Calculated properties

compound, system, method, remark, result
a-SiO₂ with an OH site density of 4.1 sites/nm², "tetrakis(dimethylamido)hafnium adsorbed on a full inhibitor layer of trimethoxy(phenyl)silane (bound by SiPh(OMe)3 + H* → SiC8H11O2* + CH4O; 2.1 per nm²), 1.45 nm² slab cell, gas phase at 10 Pa", transition-state theory on HSE06-D3(BJ)//r²SCAN+rVV10, not checked against measurements; one patch of a glass that a learned potential made; the slab has a lower form; with estimated vibrations, "log10 of the equilibrium fractional coverage by the intact molecule at 250 °C, ignoring reactions -7.4"
a-InGaZnO₄ cooled at a rate of 3 × 10¹² K/s, "O atom (bonded to 2 In and 1 Ga; 3.66 Å from the defect) at an O vacancy holding two H (charge +2; as one H on metal and a hydroxyl; the missing O was bonded to 2 In and 1 Zn; nearest metals In at 2.1 Å, Zn at 2.1 Å, In at 2.2 Å, Ga at 2.9 Å and Zn at 3.4 Å)", DFT (r2SCAN), such values missed their lab check; a learned potential made the glass, ¹⁷O quadrupole coupling C_Q (eQV_zz/h) 5.39 MHz; quadrupolar asymmetry parameter η_Q 0.41